Within r2SCAN+rVV10, the silver indium chloride Ag₃InCl₆ (P3̄1c, #163) is found to have a cell volume per atom of 24 Å³ per atom.